Within GGA-PBE, TiMo (Cmmm) (remark: without LO-TO splitting) is found to have a highest zone-center phonon frequency of 228 cm⁻¹.
MgAgCsSe2 (P-4m2) was studied in PET-OMat-S+D3(BJ) (machine-learned potential) (remark: without LO-TO splitting), where its highest zone-center phonon frequency equals 258 cm⁻¹.